SCAN run on In4Se3S, sheet (remark: doubtful) finished: electron affinity = 4.35 eV
PBEsol run on ScAlO3, sheet (remark: doubtful) finished: electron affinity = 5.71 eV
BLYP run on Sc2Se2Te, sheet, -0.75% biaxial strain in its plane (remark: doubtful) finished: electron affinity = 4.67 eV
PBE+D3 run on Ca2SnSe6O, sheet (remark: doubtful) finished: electron affinity = 4.40 eV
WC run on TiSnS4, sheet, +2.4% in-plane biaxial strain finished: electron affinity = 6.39 eV
HSE06@PBE run on Sn3Se4S2, sheet, uniaxial strain ε_yy = +1%, y in-plane and ⊥ shortest lattice vector finished: electron affinity = 5.06 eV
PBE run on BiSb3Se2Te4, sheet finished: electron affinity = 4.47 eV
HSE06 run on GeBi2Se2Te2, sheet (remark: doubtful) finished: electron affinity = 5.33 eV
LAK run on Sb2Se3, sheet finished: electron affinity = 4.14 eV
PBEsol run on MnFeP2Se6, sheet, on the lattice of MnFeP2S6 finished: electron affinity = 4.07 eV
PBE run on GeF4, sheet finished: electron affinity = 6.48 eV
LDA run on InS, sheet, using the InSe cell parameters finished: electron affinity = 5.07 eV
PBEsol run on SnO2, sheet finished: electron affinity = 5.61 eV
HSE06 run on SnPtS4, sheet, uniaxially strained by +1% along a shortest lattice vector finished: electron affinity = 4.65 eV
PBE run on GeSe, sheet, +3% biaxial strain in its plane finished: electron affinity = 3.85 eV
PBE+D3 run on CdF2, sheet finished: electron affinity = 5.00 eV
PBEsol run on H4MgCdO4, sheet finished: electron affinity = 1.58 eV
PBE+D3(BJ) run on Sb2Te3, sheet, -1.5% in-plane biaxial strain finished: electron affinity = 3.87 eV
HSE06@PBE run on GaSe, sheet finished: electron affinity = 3.67 eV
PBE run on Ge2SSe, sheet finished: electron affinity = 3.15 eV
PBE run on In3GaSe3S, sheet, -2.4% in-plane biaxial strain (remark: doubtful) finished: electron affinity = 4.08 eV
PBEsol run on Mo2SeS3, sheet (remark: doubtful) finished: electron affinity = 3.84 eV
PBE run on HfW2S3Se3, sheet, +1% in-plane biaxial strain (remark: doubtful) finished: electron affinity = 5.35 eV
PBE0@PBE run on MoSSe, sheet, +1% biaxial strain in its plane (remark: doubtful) finished: electron affinity = 3.06 eV
PBEsol run on WS2, sheet, +2.4% in-plane biaxial strain finished: electron affinity = 4.22 eV
LDA run on CrGeTe3, sheet finished: electron affinity = 4.86 eV
PBEsol run on Sn2SO, sheet, +1% in-plane biaxial strain (remark: doubtful) finished: electron affinity = 3.65 eV
PBE run on CdInAlTe4, sheet finished: electron affinity = 4.31 eV
HSE06 run on CuF2, sheet, using the AgF2 cell parameters (remark: doubtful: this k-mesh is coarse for a metal) finished: electron affinity = 5.48 eV
HSE06 run on AlPN2, sheet, +0.8% in-plane biaxial strain finished: electron affinity = 4.03 eV
r2SCAN run on Sc2Pb2S5, sheet finished: electron affinity = 5.59 eV
WC+SOC run on SnSSe, sheet finished: electron affinity = 5.42 eV